We ran r2SCAN+rVV10//rev-vdW-DF2 on Zr(C2H5)I3* → ZrI3* + C2H5* on D0₂₃ ZrAl3(110) (Al-terminated) (remark: this method puts whole depositions too far uphill) and found that its energy of reaction with all species adsorbed separately is 0.33 eV.

When the reaction CuCl* + H* → Cu* + HCl* on Al/Cu-terminated θ-CuAl2(101) is calculated with rev-vdW-DF2 (remark: this method puts whole depositions too far uphill), the energy of reaction with all species adsorbed separately is 1.38 eV.

When SiOC(CH3)(CHC(CH3)(O))_ad → acac_ad + Si_ad on iridium (100) (acac: acetylacetonate) is calculated with r2SCAN+rVV10//rev-vdW-DF2 (remark: not checked against measurements), the energy of reaction with all species adsorbed separately is -0.32 eV.

When the reaction SnH3* + H* → SnH2* + H2(g) (elimination from an adsorbed fragment; the group's H leaves with the other site's H) at two bonded surface atoms (Ge-SnH3 and Ge-H) on otherwise H-covered Ge(110) (1.36 nm² cell) is calculated with HSE06-D3(BJ)//r2SCAN+rVV10 with a CCSD(T) cluster correction (remark: not checked against measurements), the reaction energy including product desorption is 1.41 eV, the energy change of reaction up to the adsorbed products is 1.33 eV and the desorption energy of the gaseous product is 0.07 eV.

When the reaction Co(tmeda)Cl2* → Co(CH3N(CH3)CH2CHN(CH3)CH3)Cl2* + H* on Si-terminated CoSi2(111) (tmeda: tetramethylethylenediamine) is calculated with r2SCAN+rVV10//rev-vdW-DF2 (remark: this method puts whole depositions too far uphill; a bond is so stretched that an adsorbate may be little more than its pieces), the energy of reaction with all species adsorbed separately is 0.13 eV.

We ran rev-vdW-DF2//r2SCAN+rVV10 on the etch step XeF2(g) → 2 F (each on 1 Ga) + Xe (near the surface, with no covalent bond to it) (XeF2 breaking its Xe-F bond) on clean (110) facet of GaSb (cell area 1.58 nm²) (remark: not checked against measurements) and found that its ΔE (separated reactants → product) is -4.80 eV.

When the reaction La-O + CH3OH → La-OCH3 + H-O of one molecule with one La-O bond in amorphous La2O3 network (typical-bond average, N = 2) is calculated with PBE0-D3(BJ) on r2SCAN+rVV10 geometries (remark: the same calculation in r2SCAN+rVV10 missed its lab check on reaction energies; a learned potential made the glass; the search is unsure in glasses with a metal; many such bonds gave no path; at some sites the attacked bond doesn't fully break; at some sites the search may have missed a lower form), the reaction energy ΔE referenced to the isolated molecule and the bare glass, negative if favorable is 0.47 eV.

We ran RPBE//r2SCAN+rVV10 on the etch step (*Si)SiI3 → *SiI + SiI2(g) (SiI2 leaving; once the site has reacted with 2 HI) on H/Si(100)-(2×1) with H-Si-Si-H dimers (cell area 1.18 nm²) (remark: r2SCAN+rVV10 missed its lab check on desorption; may include the relief of strain in an etched pit) and found that its energy change on reaction to the separated products is 0.21 eV and its desorption energy of the gas-phase product is -0.17 eV.

We ran optB88-vdW//rev-vdW-DF2 on the reaction N2H4* → NH2NH* + H* on Ru(0001) precovered with 2.9 tmm per nm² (1.02 nm² cell, tmm: trimethylenemethane) (remark: not checked against measurements) and found that its energy of reaction with all species adsorbed separately is -0.57 eV.

We ran rev-vdW-DF2 on AlH(acac)* → AlH* + acac* over the Al-terminated Ni2Al3(10-11) slab (acac: acetylacetonate) (remark: this method puts whole depositions too far uphill) and found that its energy of reaction with all species adsorbed separately is 0.18 eV.

When the reaction Si-N + HBr → Si-Br + H-N of one molecule with one Si-N bond in amorphous Si4O5N2 network (N bound to 3 Si is displaced from Si with 3 O and 1 N ligands, at a single representative 1.73 Å bond forming Si–N–Si angles of 111° and 117°) is calculated with r2SCAN+rVV10 (remark: this method missed its lab check on reaction energies; a learned potential made the glass; the attacked bond doesn't fully break), the reaction energy ΔE referenced to the isolated molecule and the bare glass, negative if favorable is 1.83 eV.

When the elementary step RuCl4* + H* → RuCl3* + HCl* on Al/Ru-terminated RuAl(110) is calculated with rev-vdW-DF2 (remark: this method puts whole depositions too far uphill), the energy of reaction with all species adsorbed separately is 1.96 eV.

We ran r2SCAN+rVV10//rev-vdW-DF2 on the elementary step Si2H6* → 2 SiH3* on a tetragonal MoSi2(112) slab with Si termination and 8.1 Cl/nm² preadsorbed (supercell area of 1.24 nm²) (remark: not checked against measurements; the surface itself rearranges; the layer rearranges into a higher form than its reference, and a lower one may exist; the layer has a lower arrangement that the search missed; may include a further rebuilding of the surface) and found that its energy of reaction with all species adsorbed separately is 0.75 eV.

When AlClI* → AlI* + Cl* on Al/Cu-terminated η2-CuAl(001) (axes b < c < a) is calculated with rev-vdW-DF2 (remark: this method puts whole depositions too far uphill), the energy of reaction with all species adsorbed separately is -0.05 eV.

When the reaction CH3CH2I* → CH2CH2I* + H* on Rh(111) precovered with 1.3 hfac per nm² (1.57 nm² cell, hfac: hexafluoroacetylacetonate) is calculated with rev-vdW-DF2 (remark: not checked against measurements; an adsorbed state may be short-lived), the energy of reaction with all species adsorbed separately is 0.17 eV.

We ran r2SCAN+rVV10//rev-vdW-DF2 on the reaction SiCl3N(C(CH3)(NCH3))(CH3)* → SiCl2N(C(CH3)(NCH3))(CH3)* + Cl* on Ni/Si-terminated NiSi(010) (axes b < a < c) (remark: not checked against measurements; a lower, chelated state may have been missed) and found that its energy of reaction with all species adsorbed separately is -1.33 eV.

When the reaction P=O + H2 → P(H)-OH of one molecule with one P=O bond in PSG with a 1:8 P:Si atomic ratio (modeled as Si32P4O74) (typical-bond average, N = 3) is calculated with PBE0-D3(BJ) on r2SCAN+rVV10 geometries (remark: the same calculation in r2SCAN+rVV10 missed its lab check on reaction energies; the glass is a bond-switching model), the reaction energy ΔE referenced to the isolated molecule and the bare glass, negative if favorable is 0.57 eV.

We ran r2SCAN on r2SCAN+rVV10 geometries on the reaction La-O + H2S → La-SH + H-O of one molecule with one La-O bond in amorphous La2Si2O7 network (one site selected for a low-lying transition state and product, d(La–O) = 2.64 Å, ∠La–O–La = 95° and 138° involving this bond, attacked La with 9 O neighbors, leaving O with 3 La) (remark: the same calculation in r2SCAN+rVV10 missed its lab check on reaction energies; a learned potential made the glass; other bonds change too; the search is unsure in glasses with a metal; the attacked bond doesn't fully break) and found that its reaction energy ΔE referenced to the isolated molecule and the bare glass, negative if favorable is -0.77 eV.

When the etch step *TiCl3 + HCl(g) → *TiCl3-Cl + H (on 1 Cl) (HCl splitting its H-Cl bond; once the site has reacted with 3 HCl) on bare anatase TiO2(001) (1.28 nm² supercell) is calculated with ωB97M-V//r2SCAN+rVV10 (remark: not checked against measurements; other bonds change too; the product isn't quite the equation's; the surface is metastable, as it has a lower form), the ΔE_rxn (separated reactants → product) is -0.71 eV.

When the reaction Si-O + H2 → Si-H + H-O of one molecule with one Si-O bond in a-SiOₓ (x = 1.5, Si44O66 model) (one selected typical bond of 1.63 Å, first shell of 3 O and 1 Si around the attacked Si and 2 Si around the departing O, whose bond angle is 146°) is calculated with rev-vdW-DF2 on r2SCAN+rVV10 geometries (remark: the same calculation in r2SCAN+rVV10 missed its lab check on reaction energies; the glass is a bond-switching model), the reaction energy ΔE referenced to the isolated molecule and the bare glass, negative if favorable is 1.61 eV.

We ran rev-vdW-DF2 on the decomposition of SiBr2Cl* to SiBr2* and Cl* on the Sc/Si-terminated (010) surface of ScSi indexed with c < a < b (remark: not checked against measurements) and found that its energy of reaction with all species adsorbed separately is -1.27 eV.

We ran PBE0-D3(BJ) on r2SCAN+rVV10 geometries on the reaction Mg-O + NH3 → Mg-NH2 + H-O of one molecule with one Mg-O bond in amorphous MgSiO3 network (minimum encountered when sampling such bonds) (remark: the same calculation in r2SCAN+rVV10 missed its lab check on reaction energies; a learned potential made the glass; the search is unsure in glasses with a metal; the attacked bond doesn't fully break) and found that its reaction energy ΔE referenced to the isolated molecule and the bare glass, negative if favorable is -0.55 eV.

We ran rev-vdW-DF2 on the reaction Si2H6* → 2 SiH3* on Si-terminated PtSi(011) (axes b < a < c) precovered with 4.4 PF3 per nm² (supercell area of 1.58 nm²) (remark: not checked against measurements; the layer rearranges into a lower form than its reference; an adsorbed state may be short-lived; the search may have missed a lower arrangement of the layer) and found that its energy of reaction with all species adsorbed separately is -1.52 eV.

When the reaction O-Si(OEt)3* + OH → O-Si(OEt)2(OCHMe)* + H2O (hydrogen abstraction by a radical; following O-H* + Si(OEt)4 → O-Si(OEt)3* + EtOH; the grafted Si is bonded to one O of the surface) on (101)-oriented alpha-cristobalite SiO2 with a silanol number of 4.9 OH/nm2 (all single silanols) (cell area 1.63 nm²) is calculated with HSE06-D3(BJ)//r2SCAN+rVV10 (remark: not checked against measurements), the reaction energy with reactants and products at infinite separation is -0.90 eV, the reaction energy ΔE from non-interacting reactants to adsorbed products, desorption not included is -1.57 eV and the desorption energy of the gas-phase product is 0.67 eV.

We ran r2SCAN+rVV10//rev-vdW-DF2 on surface dissociation of adsorbed N2 to 2 adsorbed N atoms on the aluminum-terminated (100) facet of NiAl (remark: not checked against measurements) and found that its energy of reaction with all species adsorbed separately is -2.23 eV.

When the ligand transfer F* + TiCl4 → Cl* + TiFCl3, which hands Cl to a top Al atom (originally bonded to 5 F; already with 1 Cl in place of as many F) on fivefold-coordinated site on the α-AlF3 (01-12) surface (1.92 nm² supercell) is calculated with RPBE//r2SCAN+rVV10 (remark: not checked against measurements; other bonds change too; the ligand ends on another atom), the ΔE (separated reactants → separated products) is 0.17 eV.

When O abstraction from HCOOH* forming CHOH* and O* on Mo(110) functionalized with 2.3 acac per nm² (1.75 nm² cell, acac: acetylacetonate) is calculated with RPBE//rev-vdW-DF2 (remark: not checked against measurements; the layer has a lower arrangement that the search missed), the energy of reaction with all species adsorbed separately is -1.49 eV.

We ran rev-vdW-DF2 on the reaction SiHCH3* → SiCH3* + H* on Si-terminated Mo5Si3(110) (remark: not checked against measurements) and found that its energy of reaction with all species adsorbed separately is -0.30 eV.

When the reaction [CH3][N]1[Si]2[N]([CH3])[C]12[CH3]* → cyclo[C(CH3)N(CH3)SiN(CH3)]* on Ni(111) is calculated with RPBE//rev-vdW-DF2 (remark: not checked against measurements), the energy of reaction with all species adsorbed separately is 1.40 eV.

When the reaction Si-C + HCl → Si-Cl + H-C of one molecule with one Si-C bond in amorphous SiOCN with 11% H (modelled as Si40O40N18C10H14) (at one 1.88 Å bond picked as typical, with the attacked Si bonded to 2 O, 1 N and 1 C, and the leaving C to 4 Si at angles of 105°, 111° and 122° to the bond) is calculated with rev-vdW-DF2 on r2SCAN+rVV10 geometries (remark: the same calculation in r2SCAN+rVV10 missed its lab check on reaction energies; the glass is a bond-switching model), the reaction energy ΔE referenced to the isolated molecule and the bare glass, negative if favorable is 0.68 eV.

We ran optB88-vdW//rev-vdW-DF2 on the elementary step Si3H8* + Cl* → SiH3SiH2SiH2* + HCl* on Si/Ti-terminated Ti5Si3(0001) (remark: not checked against measurements; the program warned about an electronic state; an adsorbate has partly split) and found that its energy of reaction with all species adsorbed separately is 1.96 eV.

When the etch step H(g) → H (on the site's neighbour Ge), with the surface's Ge-Ge parted (the first reaction of H• near the Ge-Ge back bond of (*Ge)(*Si)(*SiF)GeF) on (100) surface of Si0.5Ge0.5 in the 2×1 reconstruction with one F at each end of every dimer (near the site: one Ge that starts bonded to Si at 2.37, Ge at 2.43, Ge at 2.45 and Ge at 2.45 Å, 1.22 nm² cell) is calculated with RPBE//r2SCAN+rVV10 (remark: not checked against measurements; one random arrangement of the alloy), the ΔE (separated reactants → product) is -1.00 eV.